Simulation summary

Y4GeSb2Te (space group P2/m); r2SCAN+rVV10; bare intraband plasma frequency ħω_p: 2.02 eV; lowest principal unscreened plasma frequency: 1.90 eV; lowest-energy plasmon: 15.25 eV; percentage of solar radiation absorbed by an opaque slab: 61 %; VLT (10 nm film): 37 %; width of the hyperbolic region: 0.00 eV